DFT results

r2SCAN+rVV10 predicts that molybdenum disilicide-structured MoSi2 (001) with a Sb (0001) overlayer has a work of separation W_sep of 1.01 J/m2, a Wad (capped at 2γ_metal) of 0.60 J/m2, a contact angle θ of 0 deg and an interfacial separation of 2.32 Å.
r2SCAN+rVV10 gives SrTiO3 (100) on InSbS3 (001) a work of separation W_sep of 0.34 J/m2, a shortest interfacial contact distance of 3.00 Å and an interfacial dipole of -0.73 eV.